Q: What does r2SCAN give for CaCu2In [Pmma, orthorhombic]?
A: The density of states at the Fermi level is 0.39 per eV per atom.